Calculated properties

Compound; System; Theory; Remark; Thermodynamically stable charge state at E_F = E_VBM of orthorhombic Hf0.5Zr0.5O2 [e]; Stable charge state with the Fermi level at the CBM of orthorhombic Hf0.5Zr0.5O2 [e]
interstitial oxygen close to the interface of o-Hf0.5Zr0.5O2(100) with amorphous SiO2; 0.2 Å into the orthorhombic Hf0.5Zr0.5O2 from interface 1, bonded to 1 Hf + 2 Zr at charge +1, bonded to 1 Hf + 2 Zr at charge -2; HISS; "one site in one model; shallow levels aren't counted; the defect moves or rebonds away from this site"; 1; -2